Simulation summary

| crystal | case | method | remark | core-level In 3d binding-energy shift (relative to its element's mean in the defect-free film) [eV] |
|---|---|---|---|---|
| amorphous InGaZnO4 quenched at 270 K/ps | In atom (with a share of the trapped electrons; neighbours O at 2.07, 2.09 and 2.26 Å; nearest metal Ga at 2.63 Å; 3.97 Å from the defect) at interstitial H (charge -1; as a hydroxyl; nearest metals Ga at 2.2 Å, Ga at 2.3 Å, Ga at 2.6 Å, Zn at 2.7 Å and Ga at 2.8 Å) | HSE06 ΔSCF on r2SCAN geometries | not checked against measurements; a learned potential made the glass; metals trap two of the electrons, and in HSE06 such forms are almost never as stable as charge +1; includes a lasting rearrangement of the glass; without the cell's charged background, about 0.2 eV higher per unit of positive charge | 0.02 |